Computed values

| Crystal | System | Functional | Remark | Result |
|---|---|---|---|---|
| the gas-phase dissociative ionization e⁻ + AsHI → AsI + H⁺ + 2 e⁻ | - | B2GP-PLYP-D3(BJ)//ωB97X-D3(BJ) | not checked against measurements | reaction threshold energy from thermochemistry at 0 K 16.23 eV |
| α-cristobalite SiO2(101) surface with 4.9 single silanol groups per nm² | surface O atom (bonded to H and Si, and to Zr of the adsorbate; level with the adsorbate-free surface's top heavy atom) beside reacted Zr(NMe2)4 (turned into C8H26N4Zr (with H2 from the slab, on O)), coverage 0.61 per nm² | r²SCAN+rVV10 | other products may be lower | internuclear distance of the oxygen-hydrogen bond 0.96 Å; internuclear distance of the oxygen-silicon bond 1.66 Å; substrate–adsorbate bond distance d(O–Zr) 2.56 Å |